## W₃Mo₃Ni₂ (P4mm)
HSE03 results
density of electronic states g(E) within roughly 0.4 eV on either side of the Fermi level: 0.703 states/eV per atom

## Cu₃SiTe₄ (I4̄2m), neutral v_Te defect, 32-site supercell
mBEEF results
density of electronic states g(E) within roughly 0.4 eV on either side of the Fermi level: 0.406 states/eV per atom